compound  space group  case  functional  remark  result
PtTaSe4  P2/m, No. 10  -  PBEsol  doubtful: it includes the strain energy of another functional's geometry  enthalpy of formation -0.5 eV per atom
VSe2  -  sheet, +2.4% biaxial strain in its plane  SevenNet-0 (machine-learned potential)  not the ground state  energy difference ΔE with respect to the unstrained lattice 4.965 meV per atom; mean normal membrane stress (tension positive) 0.999 N/m
TiMgGeO5  Amm2, No. 38  -  rigid-ion Morse (force field)  -  V/N 11 Å³ per atom
beta-ZnNi  Pm-3m, No. 221  -  LDA  -  density of states within about 0.2 eV of the Fermi energy 0.556 states/eV per atom; Fermi-surface average of vF 4.975 10⁵ m/s
ordered Cd0.6Hg0.2Zn0.2Te  Cm, No. 8  -  r²SCAN  without LO-TO splitting  ω_max(Γ) 171 cm⁻¹
ScTaO4 (scandium tantalate)  P-4m2, No. 115  P = 8 GPa  LDA  -  cell length a 3.432 angstrom; c lattice constant 4.993 angstrom; crystallographic density Dx 8.185 g/cc; smallest first-neighbour distance of scandium 2.032 angstrom; maximum first-shell Sc–neighbour separation r_max 2.032 angstrom; ΔV/V -3.384 %
TiHfScCuO6  R3, No. 146  -  r²SCAN  doubtful  conduction-band effective mass 3.06 mₑ
ordered W0.75Mo0.25O3  P4, No. 75  uniaxially strained by -1% along [001]  PBEsol  -  energy difference ΔE with respect to the unstrained lattice 0.935 meV per atom; uniaxial stress σ (positive in tension) -2.067 GPa